hybrid DFT (HSE06) predicts that S migration by the interstitial mechanism in HfO2 (P21/c) (monoclinic, charge +2) has a migration barrier in the (1 0 0) plane of 2.51 eV. hybrid DFT (HSE06) gives B migration by the interstitial mechanism in GaP (zinc-blende, charge +1) an activation energy for 3D migration of 0.91 eV. DFT (r2SCAN) predicts that Na migration by the vacancy mechanism in BeO (P63mc) (wurtzite, on Be's site, paired with a vacancy of Be, charge -3) (remark: The guest and the vacancy have formal charges of one sign, so they may repel, and be kept together only by the definition) has a migration barrier in the (0 0 1) plane of 1.90 eV and an upper-bound estimate of the three-dimensional migration energy barrier of 2.10 eV. hybrid DFT (HSE06) predicts that boron hopping between interstitial positions in orthorhombic Si2N2O (Cmc21, #36) (orthorhombic, +3 charge state) has an energy barrier for migration along [0 0 1] of 1.59 eV. DFT (r2SCAN) predicts that silicon hopping between interstitial positions in cubic calcium fluoride (CaF2) (Fm-3m, #225) (fluorite-type, neutral) has a migration barrier for 3D diffusion of 0.36 eV. DFT (r2SCAN) predicts that manganese hopping between interstitial positions in SiC (3C, +2 charge state, unpaired electrons: 5) (remark: this method missed its lab check) has an activation energy for 3D migration of 2.60 eV. RPA+ on HSE06's orbitals predicts that Ge migration by the interstitial mechanism in BAs (zinc-blende, charge 0) (remark: HSE06's own value at that k-point differs by 0.38 eV from that with the cell's usual sampling, so the defect's levels disperse or its state differs; this method missed its lab check) has an activation energy for 3D migration of 1.95 eV. DFT (r2SCAN) gives Mg migration by the vacancy mechanism in CdTe (F-43m) (zinc-blende, on Cd's site, paired with a vacancy of Cd, charge -2) a migration barrier for 3D diffusion of 1.00 eV and a max. ETS over solute jumps of 0.91 eV. hybrid DFT (HSE06) gives titanium hopping between interstitial positions in HfSiO4 (zircon-type, +2 charge state, unpaired electrons: 2) (remark: this method missed its lab check) a migration energy barrier in the [0 0 1] direction of 0.33 eV. r2SCAN+rVV10 on a learned potential's paths gives migration of the barium vacancy in tetragonal Ba5Sb3F (I4/mcm, #140) (ion charge: 2, path: the easiest) a migration barrier Em of 0.74 eV. hybrid DFT (HSE06) predicts that platinum hopping between interstitial positions in hexagonal zinc oxide (ZnO) (P63mc, #186) (wurtzite, +1 charge state, unpaired electrons: 1) has a migration barrier in the (0 0 1) plane of 0.66 eV. hybrid DFT (HSE06) gives antimony hopping between interstitial positions in indium phosphide (InP) (zinc-blende, +1 charge state) an activation energy for 3D migration of 1.09 eV.